boron orthophosphate [#1], start: r²SCAN
functional: G0W0 from r2SCAN
least direct gap by G0W0 from r2SCAN: 11.20 eV
excess of the least direct gap over the band gap by G0W0 from r2SCAN: 0.21 eV

gallium orthoniobate [#113]
functional: G0W0 from r2SCAN
least direct gap by G0W0 from r2SCAN: 3.64 eV
excess of the least direct gap over the band gap by G0W0 from r2SCAN: 0.00 eV

BeB$_2$O$_3$F$_2$ [#146], start: r²SCAN
functional: G0W0 from r2SCAN
least direct gap by G0W0 from r2SCAN: 11.86 eV
excess of the least direct gap over the band gap by G0W0 from r2SCAN: 0.07 eV

LaSeS [C2/m], start: r²SCAN
functional: G0W0 from r2SCAN
least direct gap by G0W0 from r2SCAN: 2.91 eV
excess of the least direct gap over the band gap by G0W0 from r2SCAN: 0.25 eV